According to r²SCAN+rVV10 + transition-state theory with a kT/h prefactor, a Si dangling bond (backed by three O) near the interface of SiO2 on Si(001) (model 2) (2.6 Å into the amorphous SiO2 from interface 1, total charge 0, reaction: Si• + H2S → Si-SH + H) (remark: one path at one site in one model; the bonds that change differ from those named; the released atom ends up bonded, not free; not checked against measurements) has a log10 of the reverse-reaction rate per second with zero-point vibrational energy correction, 125 °C of -1.3 and a log10 of the reverse-reaction rate per second with zero-point vibrational energy correction, 400 °C of 4.8.